- Co$_{13}$Ir$_2$Pd$_2$B$_2$ [P2/m, #10], double counting: fixed, bands: pbesol, kelvin: 600: PBEsol+DMFT at 600 K with a fixed double counting magnetic-ion character at the poorer band edge in DMFT, set to 0 if gapless or if a wide band determines the gap 0.00 %, average long-lived magnetic moment of the Co atoms from DMFT 1.16 Bohr magnetons